First-principles data

[TeOF3(OH)]²⁻ in aqueous solution, singlet, square-pyramidal
functional: B3LYP-D4/C-PCM with no outer waters
shortest Te–F bond length: 2.142 Å
length of the longest tellurium–fluorine bond: 2.222 Å
bond length R(Te–O_oxo): 1.853 Å
Te–O(hydroxide) bond distance: 2.091 Å